r²SCAN+rVV10 run on Ba2PdAl [R3m] finished: magnetisation = 0.057 T, spin polarisation at Fermi level = -36 %
DFT-HSE06 run on Al2(CN2)3 [R-3c], phosphorus at the nitrogen position (remark: further charges may be stable) finished: transition level above valence band (+4/+2) = 0.75 eV, transition level below conduction band (+4/+2) = 3.43 eV, transition level above valence band (+2/0) = 1.28 eV, transition level below conduction band (+2/0) = 2.89 eV
r²SCAN+rVV10 run on CdGe0.125Si0.875As2 [I-42d], random alloy finished: formation energy = -0.18 eV per atom
DFT-r2SCAN run on YHfRu2(100) slab [P4/mmm], YHf termination above 2 Ru finished: work function = 3.41 eV
DFT-r2SCAN run on Pd5AuGe [P4/mmm], (112) surface, ending in 2 Pd over PdAuGe finished: surface energy = 1.34 J/m²
DFT-r2SCAN run on hexagonal Mn3Ge, dilute Sn impurity (remark: it replaces Ge) finished: heat of solution at saturation = 0.28 eV, change of volume = 11.4 Å³ per solute atom
DFT-r2SCAN run on SrGe4O9(10-10) slab [P321], GeO (out of GeO2) termination above O (out of GeO2) and O finished: filled surface states above valence top = 1.14 eV, tensile surface stress averaged over directions = 1.3 N/m
PBE0 run on bixbyite Y2O3, pair made of germanium at the yttrium position and an interstitial hydrogen atom finished: metastable transition level above valence band (-2/-3) = 5.91 eV